crystal; space group; case; functional; remark; result
m-hafnia; -; Co in an interstitial position, overall spin moment 2 μB when the defect charge is +3, 1 μB when it is +2; DD-r2SCAN; "a real capture probably passes through an excited state; the host also self-traps holes; such barriers missed their lab check, and real ones can be far lower"; "classical hole trapping barrier from configuration-coordinate potential energy curves, defect charge +2 before capture 0.11 eV; nonradiative hole capture barrier in the Marcus approximation, charge state +2 before capture 0.10 eV"
the second transition state in the aqueous cleavage of the Si-O bond of Si(CH3)3-OSi(CH3)3 by OH⁻; -; "3 further explicit waters, etchant at 1 mol/L, associative path; at this point: Si-O breaks"; ωB97M-V/SMD//B3LYP-D4; -; "WBI of the Si–O bond to the leaving group 0.24; intrinsic atomic orbital (IAO) charge on the Si center 1.52 e; IAO atomic charge on the departing O atom -0.99 e"
amorphous Al2O3 with 7.2 OH per nm²; -; reaction Mo(cht)(CO)3 → Mo(cht)(CO)2* + CO (Mo(cht)(CO)3 = tricarbonyl(cycloheptatriene)molybdenum), 1.11 nm² cell; ωB97M-V//r2SCAN+rVV10; "r2SCAN+rVV10 missed its lab check on barriers; one patch of a glass that a learned potential made; the slab has a lower form"; "reaction barrier from the adsorbed state 1.35 eV; energy of the transition state with respect to the separated reactants 0.18 eV"
pristine RuAl(110); -; "surface Ru atom (bonded to H, 6 Al and 4 Ru, and to Si of the adsorbate; 0.1 Å above the adsorbate-free surface's top heavy atom; one of 2 alike) beside reacted trisilylamine (split into H4NSi3 (on Al and Ru) and 5 × H (on Ru)), θ = 1.00 nm⁻²"; PBEsol ΔSCF on r2SCAN+rVV10 geometries; "its lab check passed, but had no case like this; other products may be lower"; EB(Ru 3d5/2) − EB(substrate Ru 3d5/2) 0.20 eV
gas-phase dissociative electron attachment e⁻ + SbCl2(NMe2) → SbCl2 + NMe2⁻; -; -; r2SCAN-D4//ωB97X-D3(BJ); not checked against measurements; thermochemical threshold at 0 K 1.77 eV
hydrogen transfer from adsorbed CCHCHCHCHC to the Si-terminated TiSi(210) surface (b < c < a setting) to form adsorbed CCHCHCHCC; -; -; optB88-vdW//rev-vdW-DF2; not checked against measurements; ΔE of reaction with adsorbates at infinite separation 0.51 eV
alpha-quartz silica; P3₂21; C–O defect pair (C_Si–Oᵢ), charge -1, spin 1/2, about C1 symmetry, nucleus: Si with 4 O at 1.58 to 1.63 Å, 3.59 Å from the atom with the most spin; DD-PBE0 on HSE06 geometries; "this charge is never the stable one; the isotropic part lacks core polarization"; "²⁹Si isotropic hyperfine coupling constant 1.21 MHz; anisotropic ²⁹Si hyperfine constant b (A∥ = a + 2b) 0.29 MHz"
Nb₃S₄; P6₃/m; r2SCAN lattice parameters and atomic positions; DFT-r2SCAN; -; "areal ballistic conductance for transport normal to the (0001) plane 0.308 ×10¹⁵ S/m²; areal ballistic conductance for transport normal to the (101̄0) plane 0.102 ×10¹⁵ S/m²; areal ballistic conductance for transport normal to the (112̄0) plane 0.102 ×10¹⁵ S/m²; areal ballistic conductance for transport normal to the (101̄1) plane 0.287 ×10¹⁵ S/m²"
L21 AlNi₂Ta; -; r2SCAN lattice parameters and atomic positions; HSE06 + Boltzmann transport with a constant mean free path; "the same calculation in r2SCAN missed its lab check; the lattice has imaginary phonons at 295 K in one or more functionals"; initial slope dρ_H/dB of the ordinary Hall resistivity at 295 K (negative if electron-like) 3.21 ×10⁻¹⁰ m³/C
isolated slab of 10 cation layers cleaved from bulk rutile TiO₂ (P42/mnm) along the (001) plane; -; clean film held at -2% biaxial lattice strain; r2SCAN+rVV10; this method missed its lab check; "relative change in interlayer spacing from the bulk value for cation layers 1 and 2 (layer 1 at the face with the higher vacuum level) -45.1 %; relative change in interlayer spacing from the bulk value for cation layers 2 and 3 (layer 1 at the face with the higher vacuum level) 39.6 %; relative change in interlayer spacing from the bulk value for cation layers 3 and 4 (layer 1 at the face with the higher vacuum level) -28.2 %; relative change in interlayer spacing from the bulk value for cation layers 4 and 5 (layer 1 at the face with the higher vacuum level) 27.1 %; relative change in interlayer spacing from the bulk value for cation layers 5 and 6 (layer 1 at the face with the higher vacuum level) -23.9 %; relative change in interlayer spacing from the bulk value for cation layers 6 and 7 (layer 1 at the face with the higher vacuum level) 27.1 %"
gaseous Ru(OAc)2; -; -; ωB97M-V//PBE0-D3(BJ); -; E(BS singlet) − E(triplet) 33.0 kJ/mol
InAs (indium arsenide); F4̄3m; extrinsic stacking fault on (111); HSE06 on r2SCAN geometries; "not checked against measurements; the cell has little or no gap"; planar fault energy 26.1 mJ/m²
amorphous phase of In-Ga-Zn-O with 1:3:2 cation stoichiometry; -; "O atom (bonded to 1 Ga and 3 Zn; 3.54 Å from the defect) at an O vacancy holding one H (charge -1; as H on metal; the missing O was bonded to 1 In and 2 Ga; nearest metals Ga at 1.8 Å, Ga at 2.0 Å, Ga at 2.8 Å, In at 3.0 Å and Zn at 3.3 Å)"; LAK on r2SCAN geometries; "such values missed their lab check; a learned potential made the glass; metals trap two of the electrons, and in HSE06 such forms are almost never as stable as charge +1; includes a lasting rearrangement of the glass"; ¹⁷O quadrupole coupling C_Q (eQV_zz/h) 2.82 MHz
additional O atom in a-Ti₃₅Al₁₅N₅₀; -; mean over cells, most stable site half filled in equilibrium with ideal triplet O2 gas; DFT-r2SCAN; "not checked against measurements; a most stable site has a host atom moved to another place, and a lower one may have been missed; a learned potential made the glass"; "gas pressure at 25 °C as log₁₀(p/bar) -168.3; gas pressure at 100 °C as log₁₀(p/bar) -132.5; gas pressure at 400 °C as log₁₀(p/bar) -69.3"
the gas-phase reaction Al(NEt2)3 → AlH(NEt2)2 + EtN=CHMe; -; -; ωB97M-V//PBE0-D3(BJ); not checked against measurements; "ΔH_298K for the reaction 148.2 kJ/mol; Gibbs energy change on reaction at 298 K and 1 bar 89 kJ/mol; Gibbs energy change on reaction at 500 K and 1 bar 46 kJ/mol; Gibbs energy change on reaction at 700 K and 1 bar 3 kJ/mol"
B1 magnesium oxide; -; N–vacancy defect pair (N_O–V_O), charge +1, atom: N with 6 Mg at 2.03 to 2.14 Å, part of the defect; HSE06 ΔSCF on r2SCAN geometries; such values missed their lab check; N 1s core-level shift with respect to N_O in the -1 charge state 1.17 eV
CsCl-type OsAl(110) carrying a lone O adsorbate in every surface cell; -; 102 Å² surface supercell; DFT-r2SCAN; the bare face reconstructs in this cell; "d(Al–O), mean over bonds between added atoms and substrate 1.80 angstrom; d(Os–O), mean over bonds between added atoms and substrate 2.03 angstrom"
sp²-bonded amorphous phase of BN; -; reaction B-N + NH3 → B-NH2 + H-N of one molecule with one B-N bond, single representative site, initially r(B–N) = 1.46 Å, 3 N on the attacked B, 3 B on the leaving N, angles to the bond 106°/128°, transition state; r2SCAN+rVV10; "the glass is a bond-switching model; other bonds change too; the highest of 2 saddles"; "wavenumber of the imaginary mode with the remaining glass immobilised 1501 cm⁻¹; separation between the B under attack and the departing N 3.12 angstrom; B–N_mol distance at the attacked B 1.45 angstrom; interatomic distance between the reacting molecule's N and the migrating H 1.45 angstrom; N(leaving)–H(transferred) distance 1.32 angstrom"
aqueous conversion of [Zn(N2H4)(H2O)5]²⁺ (octahedral, singlet, ligand bound by 1 amine N) to [Zn(N2H4)(H2O)4]²⁺ (trigonal bipyramidal, singlet, ligand bound by 1 amine N); -; "balanced by liquid water; ligand, in any protonation state: hydrazine"; r2SCAN-D4/SMD//B3LYP-D4 with no outer waters; not checked against measurements; ΔG⦵ at 25 °C 10.7 kJ/mol
gas-phase dissociative electron attachment e⁻ + GaMeI → GaI⁻ + CH3; -; -; B2GP-PLYP-D3(BJ)//ωB97X-D3(BJ); not checked against measurements; thermochemical threshold at 0 K 0.44 eV
fluorinated β-Ga₂O₃(010), θ(F) = 11.6 nm⁻²; -; ligand transfer F* + CCl4 → Cl* + CFCl3, which hands Cl to a top Ga atom (originally bonded to 3 F and 2 O), 1.37 nm² surface cell; transition-state theory on ωB97M-V//r2SCAN+rVV10; "r2SCAN+rVV10 missed its lab check on barriers; the saddle may be that of another motion; the surface is metastable, as it has a lower form"; "log10 of the rate per vacant site in s⁻¹ for barrier crossing from the gas phase, 1 Torr and 150 °C 0.8; log10 of the rate per vacant site in s⁻¹ for barrier crossing from the gas phase, 1 Torr and 250 °C 1.0; log10 of the rate per vacant site in s⁻¹ for barrier crossing from the gas phase, 1 Torr and 350 °C 1.2; log10(k/s⁻¹) from the adsorbed state at 150 °C 5.5; log10(k/s⁻¹) from the adsorbed state at 250 °C 7.0; log10(k/s⁻¹) from the adsorbed state at 350 °C 8.0"
a free-standing (100) film of 8 cation layers cut from tetragonal (P42/nmc) ZrO2; -; indexed on a 3.6 × 3.6 × 5.2 Å cell, in-plane lattice relaxed, with areas as cut, bare; LDA on r2SCAN+rVV10 geometries; "not checked against measurements; the film left that phase as it relaxed, and what it became depends on the search"; "slab energy in excess of the bulk crystal divided by the total area of both surfaces 1.054 J m⁻²; energy with respect to the bulk monoclinic (P21/c) phase 362.3 meV per cation; magnitude of the vacuum-level offset between the two faces 0.00 eV"
gas-phase ligand exchange Ru(CH3)Cp(CO)2 + AlH3 → RuHCp(CO)2 + AlH2(CH3); -; -; ωB97M-V//ωB97X-D3(BJ); -; "Eckart tunnelling correction κ for the highest-energy TS at 100 °C 1.2; Eckart tunnelling correction κ for the highest-energy TS at 200 °C 1.1; Eckart tunnelling correction κ for the highest-energy TS at 300 °C 1.1; Eckart tunnelling correction κ for the highest-energy TS at 400 °C 1"
monoclinic ZrO₂ of space group P21/c with a cation-site Ge fraction of 6.25%, dopants filling adjacent cation planes in sequence normal to the polar phase's b axis; -; Zr₃₀Ge₂O₆₄ supercell, cell shape and volume relaxed to zero stress; DFT-r2SCAN; not checked against measurements; ⟨ε∞⟩ 4.80